Simulation summary

Within r2SCAN, Sc5Pd6Ag (space group Immm) is found to have a 3d-projected local density of states at the Fermi level per eV per scandium atom of 0.78, a 4d-projected local density of states at the Fermi level per eV per palladium atom of 0.18 and a 4d-projected local density of states at the Fermi level per eV per silver atom of 0.060.
LaHfSb (space group I4/mmm) was studied in r²SCAN+rVV10, where its 5d-projected local density of states at the Fermi level per eV per lanthanum atom equals 0.76, its 4f-projected local density of states at the Fermi level per eV per lanthanum atom equals 0.059, its 5d-projected local density of states at the Fermi level per eV per hafnium atom equals 1.11, its 5s-projected local density of states at the Fermi level per eV per antimony atom equals 0.008 and its 5p-projected local density of states at the Fermi level per eV per antimony atom equals 0.078.
tin monoxide (space group Pca21) was studied in r²SCAN with spin–orbit coupling, where its spin splitting of the valence band equals 15 meV and its SOC-induced conduction-band spin splitting equals 66 meV.
Within r²SCAN+rVV10 shifted to the HSE06 gap, Rb2AgAlAs2 (space group Ibam) is found to have a refractive index in the long-wavelength limit of 2.79, an ion-clamped dielectric constant of 7.80, a n(589 nm) of 3.27, a Δn (long-wavelength limit) of 0.234, an optical anisotropy Δn (589 nm) of 0.267 and a direct absorption onset at α = 1 μm⁻¹ of 1.64 eV.
Within r2SCAN, BaZn3As3 (space group Pm-3n) is found to have an unscreened Drude plasma frequency ħω_p of 3.56 eV, a lowest-energy plasmon of 12.69 eV, an absorptance averaged over the solar spectrum in the opaque limit of 63 %, a daylight transmission at 10 nm thickness of 60 % and an average imaginary part of the interband relative permittivity (800–2500 nm) of 8.7.
Within r2SCAN, YbPdAl2 (space group Cmcm) (remark: metallic, and in good metals electrons carry most of the heat) is found to have a K/μ of 2.03, a P-wave velocity VP of 4.19 km s⁻¹, a vt of 2.28 km s⁻¹, a Debye-averaged speed of sound of 2.55 km s⁻¹, a Debye temperature of 284 K and a glass limit of κ_lat of 0.68 W/(m·K).
Within r2SCAN, VRu3 (space group P63/mmc) is found to have a bulk modulus B of 293 GPa.
L12 trinickel silicide was studied in r2SCAN, where its real dielectric function ε1(633 nm) equals -14 and its imaginary dielectric function ε2(633 nm) equals 31.